Computed values

Crystal & Symmetry & Case & Theory & Remark & Result \\
\hline
MnNi2Sb & P4/mmm & on the lattice of MnNi2As & SOGGA11 & - & density of states within about 0.4 eV of the Fermi level 0.714 states/eV per atom; largest spin moment on one atom 2.601 μB \\
NaCaAs (sodium calcium arsenide) & F$\bar{4}$3m, #216 & - & DFT (PBEsol) & - & mean electron mass 0.18 electron masses \\
Pd$_{2}$CuSn intermetallic & Fm$\bar{3}$m, #225 & lattice parameters set to Ni$_{2}$CuSn values & SevenNet-0 (machine-learned potential) & without LO-TO splitting & top optical phonon 207 cm⁻¹ \\
La$_{4}$PtSe$_{3}$ (lanthanum platinum selenide) & Cmmm, #65 & +1% [010] uniaxial strain, lateral dimensions fixed & DFT (PBEsol) & - & density of states within about 0.2 eV of the Fermi level 0.648 states/eV per atom; energy relative to the unstrained cell 1.053 meV/atom; uniaxial stress, positive in tension 1.289 GPa \\
Sn2BiSbTe5 & P1 & - & DFT (LDA) & doubtful: it includes the strain energy of another functional's geometry & energy of formation -0.14 eV per atom \\
Cs$_{2}$KSbF$_{6}$ & Fm$\bar{3}$m, #225 & - & hybrid DFT (HSE06) & - & calculated band gap 5.36 eV \\
TiNbCr2N4 & Pmm2 & at 4.5 GPa & DFT (r2SCAN) & - & volume 9.4 Å³ per atom \\
LaRu$_{12}$B$_{6}$ (lanthanum ruthenium boride) & R$\bar{3}$m, #166 & - & SevenNet-0 (machine-learned potential) & - & lowest optical phonon at the zone centre (negative if imaginary) -34.33 cm⁻¹ \\